First-principles data

- aqueous-phase reaction of F⁻ with Si(GeH3)(OH)2-H (SiGe cluster model) that breaks the Si-H bond, associative pathway, 3 additional explicit waters, etchant concentration 1 mol/L: ωB97M-V/SMD//B3LYP-D4 (remark: this method missed its lab check) Gibbs free energy of activation ΔG‡ at 25 °C for the greatest climb from the reactants or any previously reached minimum 69.1 kJ/mol, lg(k/s⁻¹) per bond from Eyring theory at 25 °C and c(etchant) = 1 mol/L 0.7, log k2 (Eyring, per bond, k2 in M⁻¹ s⁻¹, 25 °C, infinite dilution) 0.7
- AlMe3 adsorbed on bare β-Si3N4(0001), undissociated, 0.67 molecules/nm²: r2SCAN+rVV10 (remark: the surface is metastable, as it has a lower form; at best metastable, as a reacted form is lower in r2SCAN+rVV10) surface preparation energy (distortion to the adsorption geometry) 1.16 eV, adsorbate strain energy (distortion/interaction analysis) 2.57 eV, interaction energy (E_int) of the distorted fragments, adsorbate and surface -6.71 eV, nonlocal vdW term of the adsorption energy -0.41 eV
- CH3C(C)CH2 + O → CH3C(C)CH + OH reaction with all species adsorbed on Mo(110): r2SCAN+rVV10//rev-vdW-DF2 (remark: the same calculation in rev-vdW-DF2 missed its lab check) barrier height from the separately adsorbed reactants 1.30 eV
- monoclinic zirconium oxide, Re on the Zr site, net magnetization 1 μB (q = -2), 0 μB (q = -3): HSE06 + one-dimensional multiphonon theory (remark: one charge is never the lowest (negative U); the spin is unsure; one vibration describes it poorly; such values missed their lab check badly, and real capture can be far faster) electron-capture cross section of the -2 charge state at 300 K, direct multiphonon process 2.6e-21 cm², electron-capture cross section of the -2 charge state at 450 K, direct multiphonon process 1.4e-19 cm², nonradiative electron capture coefficient at 300 K, direct multiphonon emission, for a center initially in charge state -2 1.7e-14 cm³/s, activation energy of the electron capture cross-section near 300 K, charge state -2 0.29 eV
- gas-phase reaction ZnMe(NC4H8) → ZnMe + NC4H8, NC4H8: pyrrolidino: r2SCAN-D4//PBE0-D3(BJ) (remark: not checked against measurements) ΔH_diss(298 K) of the bond 260.9 kJ/mol
- θ-TaN(0001), with a full layer of NH in the places of the next N, surface Ta atom (bonded to 6 N; 4.1 Å below the surface's top heavy atom; one of 12 alike): PBEsol ΔSCF on r2SCAN+rVV10 geometries (remark: its lab check passed, but had no case like this; an idealized termination; the slab is probably too thin, so it may be 0.4 eV off) tantalum 4f7/2 core-electron binding energy shift (ΔCEBE) from the same level in the substrate -0.44 eV
- amorphous Al2O3 with 7.2×10¹⁴ OH/cm², reaction O-H* + Ru(tmm)(CO)3 → O-Ru(CO)3(tmm·H)* (Ru(tmm)(CO)3 = tricarbonyl(trimethylenemethane)ruthenium) at a full inhibitor layer of acetylacetone (enol) (bound by Hacac + OH* → C5H7O2* + H2O; 3.6 per nm²), lateral cell area 1.11 nm², under 10 Pa of gas: transition-state theory on ωB97M-V//r2SCAN+rVV10 (remark: not checked against measurements; a higher saddle may lie on the way; a surface atom is drawn up, over an unknown barrier; an unconfirmed saddle; one patch of a glass that a learned potential made; the product can fall back, so it assumes a further step that takes 1 s; the slab has a lower form; with estimated vibrations) log10 of net reaction events per site per second at 150 °C, disregarding competing reactions -33.5, log10 of net reaction events per site per second at 250 °C, disregarding competing reactions -29.8, log10 of net reaction events per site per second at 350 °C, disregarding competing reactions -27.3
- the gas-phase ion-pair formation e⁻ + CuBr2 → CuBr⁺ + Br⁻ + e⁻: r2SCAN-D4//ωB97X-D3(BJ) (remark: not checked against measurements; the double hybrid and the other functionals disagree) Eth (thermochemical, 0 K) 8.86 eV
- B-tantalum(V) oxide, interstitial Si atom, growth conditions chosen to minimise the dopant's formation energy, Si chemical potential -0.85 eV referenced to the element: r2SCAN with HSE06 band edges (remark: a lower state may be missing; an unsure finite-size correction; not checked against measurements) defect formation energy at the valence band maximum (q = +4) -13.19 eV, ΔHf (EF = E_VBM + Eg/2) -3.71 eV
- isolated system of one neutral silver atom and one neutral tin atom, lowest electronic state found, unrestricted calculation: scalar-relativistic PBE0 (remark: unlike r2SCAN's) number of unpaired electrons (nα − nβ) at r = 0.5 Å 3
- SiH2(NEt2)2 adsorbed on fluorinated wurtzite ZnO(10-10), with 11.9 F per nm², undissociated, 0.50 molecules/nm²: r2SCAN+rVV10 (remark: the surface is metastable, as it has a lower form; a bond of the surface opens) net Bader charge of the adsorbate 0.24 e, change in vacuum level on adsorption -1.26 eV
- c-elemental silicon, pair made of substitutional Zn and an interstitial O atom, lowest-energy structure taken separately for each charge: DD-r2SCAN lowest eigenvalue of the elastic dipole tensor in charge state 0 (positive for lattice expansion) -11.1 eV, intermediate eigenvalue of the elastic dipole tensor in charge state 0 (positive for lattice expansion) 10.7 eV, highest principal component of the elastic dipole tensor, P_max (charge state 0, positive for expansion of the host) 12.0 eV